Crystal  Case  Functional  Remark  E_seg vs. substitutional solute in bulk Ag (E_seg < 0: segregation favored) [eV]
Cl at the Σ11 (113)[1-10] symmetric tilt grain boundary in fcc Ag  substituting on the most compressed Ag site, one solute atom per 0.70 nm²  DFT-r2SCAN  this method missed its lab check  0.06